{"compound": "TaNb2WP4", "space_group": "Pmm2, No. 25", "method": "DFT-PBEsol", "room-temperature resistivity [micro-ohm cm]": 38.5}
{"compound": "SrSn4Se5", "space_group": "Immm, No. 71", "system": "under uniaxial strain of -3% in the [010] direction", "method": "DFT-r2SCAN", "largest Sr–ligand distance in the first coordination shell [Å]": 3.117, "mean transverse normal strain [%]": 0.278}
{"compound": "ordered In0.5Ga0.5As", "space_group": "Cm, No. 8", "method": "DFT-HSE06", "remark": "doubtful: it includes the strain energy of another functional's geometry", "E_mix (ref. InAs and GaAs, both P63mc) [meV atom⁻¹]": 11.58}
{"compound": "hcp iron", "system": "+1.5% (11-20) biaxial strain", "method": "DFT-HSE06", "density of states within about 0.2 eV of the Fermi energy [states/eV per atom]": 0.828, "⟨v_F⟩ [10⁵ m/s]": 5.241, "energy relative to the unstrained structure [meV atom⁻¹]": 7.971, "half-trace of the in-plane stress tensor (compression negative) [GPa]": 9.825}
{"compound": "manganese aluminum germanide (MnAlGe)", "space_group": "I4mm, No. 107", "method": "LDA+SOC", "calculated direct gap E_g,dir [eV]": 0.501}
{"compound": "hafnium disilicide (HfSi2)", "space_group": "P6222, No. 180", "method": "DFT-r2SCAN", "frequency of the lowest Γ-point optical mode (negative values denote imaginary frequencies) [cm-1]": 103.6}
{"compound": "LuMg5Pd3Zn3", "space_group": "Imm2, No. 44", "method": "WC", "V/N [Å3/atom]": 16.9}
{"compound": "AgTeF6", "space_group": "Fm-3m, No. 225", "system": "+1.6% (111) biaxial strain", "method": "PBEsol+D3", "calculated E_g [eV]": 0.00}
{"compound": "Na3TiF7", "space_group": "R3m", "method": "evGW@r2SCAN", "calculated E_g [eV]": 10.90}
{"compound": "BeZnSe2", "space_group": "Pmc21, No. 26", "method": "DFT-PBEsol", "formation energy from the elements [eV/atom]": -0.72}
{"compound": "WSiC2", "space_group": "P63mc, No. 186", "method": "BEEF-vdW", "formation energy from the elements [eV/atom]": 0.28}
{"compound": "MgZr3N", "space_group": "Pm-3m, No. 221", "method": "MS-PBEl", "formation energy from the elements [eV/atom]": -0.71}
{"compound": "LiSr2AgO4", "space_group": "P4/mmm, No. 123", "system": "under uniaxial strain of +1.5% in the [001] direction", "method": "DFT-r2SCAN", "calculated direct gap E_g,dir [eV]": 1.107}
{"compound": "SrMgZrPt2", "space_group": "I-4m2, No. 119", "system": "same cell size and shape as SrMgTiPt2", "method": "DFT-PBEsol", "phonon resistivity ρ_ph perpendicular to c at T = 300 K [micro-ohm cm]": 51.96, "phonon resistivity ρ_ph parallel to c at T = 300 K [micro-ohm cm]": 56.50, "electron-phonon mass enhancement parameter λ": 0.468, "conduction-electron mean free path at 300 K [nm]": 3.602}
{"compound": "In3BP3As", "space_group": "R3m, No. 160", "method": "DFT-PBEsol", "density of states within about 0.2 eV of the Fermi energy [states/eV per atom]": 0.057}
{"compound": "Si7C", "space_group": "Pmm2, No. 25", "system": "under uniaxial strain of +1.2% in the [010] direction", "method": "mBEEF", "V/N [Å3/atom]": 17.2}
{"compound": "Sc3TaN4", "space_group": "Cmmm", "method": "DFT-HSE06", "remark": "doubtful: it includes the strain energy of another functional's geometry", "formation energy from the elements [eV/atom]": -1.90}
{"compound": "SrAuPtSi2", "space_group": "I-4m2", "method": "PET-OMAD-S (machine-learned potential)", "elastic modulus C44 [GPa]": 62.94, "Poisson's ratio ν_H in the Hill approximation": 0.304, "longitudinal sound velocity v_l (polycrystalline) [km/s]": 4.176, "S-wave velocity of the polycrystalline material [km/s]": 2.216, "θ_D from elastic constants [K]": 278.2}
{"compound": "ordered Hf0.25Zr0.75O2", "space_group": "Pm, No. 6", "method": "AM05", "remark": "doubtful: it includes the strain energy of another functional's geometry", "E_mix (ref. HfO2 and ZrO2, both Pnma) [meV atom⁻¹]": 0.517}
{"compound": "ScTiCu4GaAl", "space_group": "P4/mmm, No. 123", "method": "DFT-r2SCAN", "phonon resistivity ρ_ph perpendicular to c at T = 300 K [micro-ohm cm]": 15.24, "phonon resistivity ρ_ph parallel to c at T = 300 K [micro-ohm cm]": 15.08, "electron-phonon mass enhancement parameter λ": 0.226, "conduction-electron mean free path at 300 K [nm]": 11.45}
{"compound": "chalcopyrite BeGeAs2", "method": "DFT-PBEsol", "formation energy from the elements [eV/atom]": -0.16}
{"compound": "Cs2AuAs", "space_group": "Cmcm", "system": "+1.5% biaxial strain in the (001) plane", "method": "DFT-PBEsol", "remark": "doubtful", "mean clamped-ion dielectric constant": 7.567, "n_∞ (orientational average)": 2.751}
{"compound": "CaZnPb", "space_group": "P63mc, No. 186", "system": "0.5 GPa", "method": "DFT-HSE06", "density of states within about 0.2 eV of the Fermi energy [states/eV per atom]": 0.084}
{"compound": "ordered PdIn0.5Al0.5", "space_group": "P4/mmm, No. 123", "method": "SevenNet-l3i5 (machine-learned potential)", "polycrystalline shear modulus in the Voigt-Reuss-Hill approximation [GPa]": 19.01, "E_VRH [GPa]": 53.92, "elastic modulus C11 [GPa]": 124.5, "elastic modulus C12 [GPa]": 112.7, "elastic modulus C13 [GPa]": 93.67, "elastic modulus C33 [GPa]": 136.9}